First-principles data

Crystal; Space group; System; Method; Remark; Result
RnF3; P2_1/c, No. 14; -; rVV10; doubtful; hole mass (harmonic mean over directions) 4.611 m_e
Co2PdPtNi5; P-1, No. 2; P-1-ordered, unlike-pair fraction 0%; DFT (r2SCAN); -; "density of states within about 0.4 eV of the Fermi level 0.974 states/eV per atom; spin polarisation near the Fermi level -72.62 %; largest spin moment on one atom 2.113 μB; energy relative to the Cm order 0.293 meV/atom"
ordered Sn0.75Si0.25SSe; P2/m, No. 10; -; r2SCAN+D3(BJ); -; mean electron mass 0.38 m_e
Na2MnSnSe4; I-4, No. 82; -; DFT (r2SCAN); -; "reflectance at 589 nm 23.20 %; refractive index at 589 nm 2.793; extinction coefficient at 589 nm 0.399; refractive index at 193 nm 1.849; extinction coefficient at 193 nm 1.387"
ordered InTe0.5Se0.25S0.25; R3m, No. 160; +2.25% (0001) biaxial strain, out-of-plane dimension fixed; HSE06+D3; -; "mean distance to the nearest neighbour 2.732 Å; shortest distance from In to its first shell of neighbours 2.614 Å; longest distance from In to its first shell of neighbours 2.823 Å"
Ta2Co; I4/mcm, No. 140; uniaxial strain ∥ [001]: +1.6%, transverse dimensions constant; DFT (PBEsol); doubtful: the average over energy may be far from the value at the Fermi level itself, and can even change the other way; density of states within about 0.2 eV of the Fermi level 0.854 states/eV per atom
Ga5N3P2; R3m, No. 160; ε_biax = +3% in the (0001) plane; r2SCAN-L; -; density of states within about 0.2 eV of the Fermi level 0.043 states/eV per atom
WPt3; P4/mmm, No. 123; -; DFT (PBEsol); -; energy of formation -0.25 eV/atom
BaVSe2H; P4/mmm, No. 123; -; hybrid DFT (HSE06); not the ground state; largest spin moment on one atom 1.992 μB
Ga5Au2SnSb; Imm2; -; DFT (r2SCAN); -; volume 22.1 Å³/atom
Au2Cu7Sn3; P3m1, No. 156; -; SevenNet-0 (machine-learned potential); -; bulk modulus 89 GPa
BiNbO4 (bismuth orthoniobate); Cmc2_1, No. 36; ε_biax = -1.5% in the (001) plane; DFT (PBEsol); doubtful; mean electron mass 0.74 m_e